DFT-PBEsol predicts that Mg₆STe₃Se₂ [C2/m] has a bulk modulus of 56 GPa.

DFT-PBEsol gives the (0001) surface of Cu3Sn [P63/mmc] (6.4 Å film) an E_vac − EF of 4.65 eV.

PET-MAD-S 1.6 (machine-learned potential) predicts that substitutional antimony on the tin site in In-Sn compound In₇Sn₂ [P3̄1m] (1/6 substitution) has a substitutional energy of 0.10 eV.

DFT (r2SCAN) predicts that a (001) slab of titanium cobalt germanide TiCo₄Ge₆ [I4̄2m] (12.7 Å slab) has a calculated band gap Eg of 0.00 eV.

PBEsol+U gives Be6NiO8 [Fm-3m] a volume of 6.6 Å3/atom.

AM05 predicts that a neutral hafnium vacancy in hafnium tin sulfide HfSnS₂ [R3̄m] (36-atom cell, chemical potentials of the pure elements) (remark: doubtful: it includes the strain energy of another functional's geometry) has a formation energy E_f of 3.78 eV.

DFT (LDA) predicts that a (110) slab of Ag-Al compound Ag₄Al [I4/m] (9.0 Å slab) has a calculated band gap Eg of 0.00 eV.

r²SCAN+rVV10 gives Co5Ni2Ga [Amm2] a DOS near EF (about ±0.4 eV) of 0.790 states/eV per atom, a spin polarization ratio near the Fermi energy of -60.45 % and a maximum site-projected spin moment of 1.981 μ_B.

hybrid DFT (HSE06) gives the Ti-Mo-Ir-Ag compound TiMo₅IrAg [Pmm2] a DOS near EF (about ±0.4 eV) of 0.710 states/eV per atom.

DFT (r2SCAN) predicts that the Pt-Cu-Ga compound Pt₂CuGa₃ [R3̄c] has a DOS near EF (about ±0.4 eV) of 0.328 states/eV per atom.

hybrid DFT (HSE06) predicts that a (010)-oriented ordered Sn₀.₅Ge₀.₂₅Si₀.₂₅ surface [Ama2] (12.1 Å slab, dangling bonds saturated with H) has a calculated smallest valence-to-conduction band gap at the same k-point of 0.650 eV.

PBEsol+DMFT predicts that the iridium copper oxide IrCuO₄ [I4₁md] has a maximum long-time d-shell magnetic moment in the paramagnetic phase of 0.012 μ_B and a largest instantaneous d-electron local moment of 0.448 μ_B.

hybrid DFT (HSE06) gives the Co-Ni compound Co₃Ni₈ [C2/m] a magnetic moment per atom of 1.11 μ_B/atom.

MACE-MPA-0 (machine-learned potential) gives the rubidium osmium oxide Rb₂OsO₄ [I4̄2m] (remark: doubtful: it relaxed to a cell whose proportions differ from the given one's by over 8%) a C11 of 32.97 GPa, a C12 of 14.95 GPa, a C13 of 7.94 GPa, a C33 of 14.70 GPa and a C44 of 0.29 GPa.

hybrid DFT (HSE06) predicts that substitutional indium on the tin site in V-Pd-Sn compound VPd₉Sn₂ [P4/mmm] (1/4 substitution) (remark: doubtful) has a substitutional energy of 0.14 eV.

DFT-PBEsol predicts that a (110) slab of cesium lithium iron chloride Cs₂LiFeCl₆ [Fm3̄m] (14.1 Å slab) (remark: not the ground state) has an EA of 5.87 eV.

DFT-PBEsol gives Mn7FeAl8 [Cmmm] (middle pair) (remark: doubtful: the cells may differ in a second way, such as a distortion that only some of them made, so their differences needn't come from the stated change) an energy change ΔE on forming the pair from isolated defects of 0.104 eV.

DFT-PBEsol gives a (001)-oriented Zr₆N₂O surface [Pnnm] (4.9 Å slab) a DOS near EF (about ±0.2 eV) of 0.650 states/eV per atom.

DFT (r2SCAN) gives substitutional lead on the aluminum site (site 1 of 2) in scandium indium aluminum nitride ScInAl₂N₄ [Pmm2] (1/8 substitution) an a of 3.091 Å, a lattice parameter b of 4.472 Å, a cell parameter along the c axis of 6.206 Å, an avg. dopant–NN distance (6 neighbors) of 2.314 Å and a change in cell volume per atom of 5.249 %.

DFT (r2SCAN) predicts that ScNi2Ag [P4/mmm] has an a of 3.967 Å and a cell parameter along the c axis of 3.586 Å.

hybrid DFT (HSE06) predicts that substitutional zirconium on the scandium site in Sr-Sc-Pt-In compound SrScPt₂In [I4̄m2] (1/5 substitution) has a DOS near EF (about ±0.4 eV) of 0.514 states/eV per atom.

HISS predicts that the (010) surface of CsKC2 [Pnma] (11.7 Å film) (remark: doubtful: it includes the strain energy of another functional's geometry) has a surface energy γ of 0.26 J/m².

DFT-PBEsol predicts that VRh3Ga2 [P4/mmm] (remark: without LO-TO splitting) has a highest Γ-point phonon frequency of 298 cm^-1.

HSE06+D3 gives ScSbSe₂Te [Cm] a calculated band gap Eg of 1.11 eV.